Calculated properties

monoclinic ZrO2 in P2_1/c, No. 14, V_Zr, M_tot = 1 μ_B at q = -1, M_tot = 0 μ_B at q = -2, metastable state at q = -1 by r²SCAN + one-dimensional multiphonon theory with HSE06 coupling (remark: one charge is never the lowest (negative U); the host also self-traps holes; from an extrapolated curve; near or past the s-wave limit, so it only shows fast capture; such values missed their lab check badly, and real capture can be far faster) -> direct multiphonon capture cross-section at 300 K (hole capture at charge -2) 8.3e-14 cm²
bare Si(100), with buckled dimers (p(2×2)), N atom (in C2H6N; bonded to 2 C, and to Si of the surface) of reacted SiH3(NMe2) (split into SiH3 (on Si) and C2H6N (on Si)), coverage 0.85 per nm² by r²SCAN on r²SCAN+rVV10 geometries (remark: other products may be lower) -> Bader charge of N (ground state) -1.53 e, Bader charge of N (with the core hole, counting its charge) -1.34 e, adsorbate's gain of Bader electrons with the core hole (which overstates the charge transfer) 0.18